PbSr (010) surface in Cmcm, 12.2-Å-thick slab
functional: GGA-PBEsol
mean distance to the nearest neighbour: 3.280 Å
distance between the film's outermost nuclei: 9.158 Å
shortest distance between two atoms: 3.114 Å